Task: estimate the r²SCAN result for Zr<sub>4</sub>TiSiSb<sub>2</sub>(100) (space group I4/mcm).
Answer: γ<sub>surf</sub> 1.49 J m-2

Q: What does r²SCAN give for CaPdPb(10-11) (space group P-62m)?
A: The γ<sub>surf</sub> is 0.82 J m-2.

Task: estimate the r²SCAN+U+rVV10 result for Mg<sub>2</sub>VBr<sub>6</sub> (space group C2/m).
Answer: four-phonon contribution to the total scattering rate of heat-carrying phonons at room temperature (BTE, r2SCAN+U) 8.0 % and thermal-conductivity-weighted median phonon mean free path Λ<sub>50</sub> at room temperature (Boltzmann transport, r2SCAN with Hubbard U) 20.6 nm

Q: What does strained cells' levels (r²SCAN, without spin-orbit coupling) give for MgZnO<sub>2</sub> (space group P3m1)?
A: The conduction-band deformation potential is 3.3 eV.

Q: What does r²SCAN+DMFT at 600 K with J = 1 eV and a fixed double counting, paramagnetic, with an assumed rate for phonons give for Nb<sub>2</sub>Mn<sub>3</sub>Ir (space group P6<sub>3</sub>/mmc) (j: 1.0, double counting: fixed, bands: r2scan, kelvin: 600)?
A: The ρ (paramagnetic, DMFT, T = 600 K) is 113 μΩ cm and the DMFT thermopower in the paramagnetic state at 600 K is -5 uV/K.

Task: estimate the HSE06 with independent particles, at long wavelengths result for SrMn<sub>2</sub>F<sub>6</sub> (space group P-31m).
Answer: Δn(ω→0) (IPA on HSE06 bands) 0.012 and zero-frequency refractive index n(0) from HSE06 bands in the IPA 1.43

Task: estimate the r²SCAN result for MgHf2N3 (space group Immm).
Answer: net spin moment 0.00 μB/atom

Q: What does r²SCAN give for hafnium monosilicide(111) (space group Cmcm)?
A: The work function φ is 4.21 eV.